{"formula": "cubic ZrRuCoAl", "sg": "F4̄3m", "xc": "PET-OMat-S (machine-learned potential)", "remark": "without LO-TO splitting", "top zone-centre optical mode [cm⁻¹]": 285}
{"formula": "InN", "case": "[112̄0], [11̄00] shear strain component = +1.5%", "xc": "WC", "ΔE vs. the undeformed cell [meV/atom]": 0.553, "shear stress [GPa]": 0.745}